Simulation summary

rev-vdW-DF2 run on W₂RuCuAl₄ (Pmm2, No. 25), Zn_Al center (next to 6 Al, 2 Cu and 4 W), site fraction 1/16 (remark: doubtful: the cells may differ in a second way, such as a distortion that only some of them made, so their differences needn't come from the stated change) finished: density of states within about 0.4 eV of the Fermi level = 0.526 states/eV per atom
DFT (PBEsol) run on TaIr (Pmma), (001) surface, 4.8 Å film finished: density of states within about 0.4 eV of the Fermi level = 0.743 states/eV per atom